Simulation summary

| Formula | System | Theory | Remark | C Bader charge (ground state) [e] | Final-state partial charge on C from Bader analysis, including the charge of the core hole [e] | Adsorbate's uptake of Bader electrons in response to core ionisation (overstates the charge transfer) | Full span of initial-state C 1s XPS shifts within the set of like atoms (highest − lowest) [eV] |
|---|---|---|---|---|---|---|---|
| α-cristobalite SiO2(101) with 4.9 single silanols per nm² | C atom (in C9H17HfN2O3; bonded to H, O and 2 C; one of 2 alike) of the adsorbed product of the step O-Hf(C5H5)(NMe2)2* + O3 → O-Hf(NMe2)2(C5H5O3)* (earlier: HfCp(NMe2)3 binds at O-H and loses NMe2 as HNMe2), coverage 0.61 per nm² | r2SCAN on r2SCAN+rVV10 geometries | the product may have lower forms | 0.43 | -0.55 | 0.09 | 0.13 |